Calculated properties

CdZn3Te4 [P-43m] by r²SCAN+rVV10 → average Bader charge of Cd 0.57 e, average Bader charge of Zn 0.61 e, average Bader charge of Te -0.60 e
MgPd3Au2 [Cmmm] by DFT-r2SCAN → average Bader charge of Mg 1.63 e, average Bader charge of Pd -0.28 e, average Bader charge of Au -0.39 e
C18H28N4O2S2Si [P-1] by r²SCAN+rVV10 → average Bader charge of N -1.54 e, average Bader charge of H 0.04 e, average Bader charge of Si 3.30 e, average Bader charge of C 0.22 e, average Bader charge of O -1.38 e, average Bader charge of S 0.28 e
YMg2Au8 [C2/m] by DFT-r2SCAN → average Bader charge of Y 1.84 e, average Bader charge of Mg 1.64 e, average Bader charge of Au -0.64 e
Ag1 Ga2 Yb1 [Pnma] by DFT-r2SCAN → average Bader charge of Yb 1.38 e, average Bader charge of Ag -0.54 e, average Bader charge of Ga -0.42 e
K3LiCd2F9 [P-3m1] by DFT-r2SCAN → average Bader charge of K 0.91 e, average Bader charge of Li 0.92 e, average Bader charge of Cd 1.57 e, average Bader charge of F -0.75 e
Ag1 Ge2 Y1 [P4/mmm] by DFT-r2SCAN → average Bader charge of Y 1.62 e, average Bader charge of Ag -0.32 e, average Bader charge of Ge -0.65 e
Cu4 Pt1 Si1 [C2/m] by DFT-r2SCAN → average Bader charge of Pt -0.92 e, average Bader charge of Cu 0.12 e, average Bader charge of Si 0.44 e